We ran r2SCAN meta-GGA on an H atom (neighbours Ga at 1.67 Å (which has 4 O), Ga at 1.73 Å (3 O); nearest O at 2.56 and 2.62 Å) at an O vacancy holding one H (charge -1; as H on metal; the missing O was bonded to 1 In and 2 Ga; nearest metals Ga at 1.7 Å, Ga at 1.8 Å, In at 2.5 Å, Ga at 3.4 Å and Zn at 3.4 Å) in amorphous InGaZnO4 (cooled at 270 K/ps) (remark: such values missed their lab check, which had only other elements; a learned potential made the glass; metals trap two of the electrons, and in HSE06 such forms are almost never as stable as charge +1; includes a lasting rearrangement of the glass) and found that its quadrupole coupling C_Q of ²H is 0.100 MHz and its field-gradient asymmetry η is 0.04.